DFT results

- Cr3MoRu2 [R-3m]: RPA@r²SCAN alloy formation enthalpy from the Fd3̄m parent compounds Cr₂Ru and Mo₂Ru 24.94 meV per atom